Computed values

| Formula | System | Functional | Remark | Quadrupole coupling C_Q of ⁷¹Ga [MHz] |
|---|---|---|---|---|
| low-density amorphous InGaZnO4 (5.53 g/cm³) | Ga atom (bonded to 4 O; 3.52 Å from the defect) at an O vacancy holding one H (charge +1; as H on metal; the missing O was bonded to 3 In and 1 Ga; nearest metals Ga at 1.9 Å, In at 2.5 Å, In at 2.5 Å, In at 2.6 Å and Ga at 3.3 Å) | LAK on r2SCAN geometries | such values missed their lab check; a learned potential made the glass | -18.2 |